Computed values

V_Si near the interface of Si<sub>0.5</sub>Ge<sub>0.5</sub> grown pseudomorphically on Si(001), 0.7 Å deep in the Si from interface 1, site with 1 Ge and 3 Si bonds / HSE06 (remark: one site in one model; the defect moves or rebonds away from this site) / net spin moment (charge state -2) 0.00 μB / shortest distance across the vacancy, Si-Si (charge state -2) 2.41 Å